First-principles data

[r2SCAN+SOC] CaTi2O5 (space group Pbam): VB spin splitting = 0.00 meV, valence-band spin-splitting constant = 0.00 eV Å, spin splitting Δ_CB = 0.00 meV, conduction band spin splitting parameter α_c = 0.00 eV Å
[r2SCAN meta-GGA] tetragonal PtPd3Sr2Sb4 (space group P-4m2): N(E_F) including spin-orbit coupling = 0.41 per eV per atom
[r2SCAN meta-GGA] CsTlRhF6 (space group P312): net magnetic moment μ = 0.00 μ_B/atom
[r2SCAN meta-GGA] rhombohedral PdNi2Co (space group R3m): σ_abs/V for a small spherical nanoparticle in water at λ = 400–700 nm = 13 μm²/μm³, σ_abs/V for a small spherical nanoparticle in water at λ = 700–1350 nm = 3.0 μm²/μm³